Calculated properties

With r2SCAN, we obtain for an O atom (bonded to 3 Ga and 1 Zn; 3.14 Å from the defect) at an O vacancy holding one H (charge -1; as H on metal; the missing O was bonded to 3 Ga; nearest metals Ga at 1.2 Å, Ga at 1.8 Å, Ga at 2.8 Å, Ga at 2.9 Å and Zn at 3.5 Å) in amorphous Ga-Zn-O with Ga:Zn = 2:1 (remark: not checked against measurements; a learned potential made the glass; metals trap two of the electrons; without the cell's charged background, about 0.2 eV higher per unit of positive charge; with the core hole its sign may differ) an initial-state oxygen 1s core-electron binding energy minus its mean value in the film without defects of 0.42 eV and an initial-state oxygen 1s core-electron binding energy minus that of the same atom without the defect of -0.01 eV.